Calculated properties

| Crystal | System | Theory | Remark | Result |
|---|---|---|---|---|
| interstitially incorporated O₂ molecule in amorphous indium-zinc oxide (In:Zn molar ratio of 1:1) | cavity-adjacent position occupied in the 0 charge state by spin-triplet O₂, both O atoms uncoordinated by metal, εF at the CBM, chemical potential taken from O₂ gas | DFT-r2SCAN | a learned potential made the glass; not checked against measurements, and a related check on crystals missed; without dispersion; one site in one model | E_form, charge state 0 0.51 eV; E_form, charge state -1 0.70 eV; E_form, charge state -2 0.77 eV |
| SiHI adsorbed on Cu(111) | - | rev-vdW-DF2 | this method missed its lab check | formation energy w.r.t. SiH₄(g) + HI(g) + H₂(g) -1.37 eV |